monoclinic lithium chlorosulfate (LiSO3Cl) [C2/m, No. 12] was studied in r2SCAN+rVV10, where its E_f equals -1.6 eV per atom.

Within r2SCAN+rVV10, monoclinic SnSrS2 [P21/m, No. 11] is found to have an E_f of -1.5 eV per atom.

HgTh2N2 [I4/mmm] was studied in DFT-r2SCAN, where its E_f equals -1.5 eV per atom.

orthorhombic PtIrGe [Pnma, No. 62] was studied in DFT-r2SCAN, where its E_f equals -0.3 eV per atom.

Within DFT-PBE, hexagonal CuBaSb [P63/mmc, No. 194] is found to have an E_f of -0.7 eV per atom.

Within DFT-r2SCAN, orthorhombic MgCaBaGe2 [Amm2, No. 38] is found to have an E_f of -0.6 eV per atom.

Within DFT-r2SCAN, L12 TiIr3 [Pm-3m] is found to have an E_f of -0.8 eV per atom.

Rh2P [Fm-3m] was studied in DFT-r2SCAN, where its E_f equals -0.8 eV per atom.

Within DFT-r2SCAN, tetragonal Ga3ThN [P4/nmm, No. 129] is found to have an E_f of -0.7 eV per atom.

Within r2SCAN+rVV10, monoclinic thorium tritelluride (ThTe3) [P21/m, No. 11] is found to have an E_f of -1.1 eV per atom.

Within DFT-r2SCAN, tetragonal YLiO2 is found to have an E_f of -3.1 eV per atom.

Within DFT-r2SCAN, La2O2(CN2) [C2/m] is found to have an E_f of -2.3 eV per atom.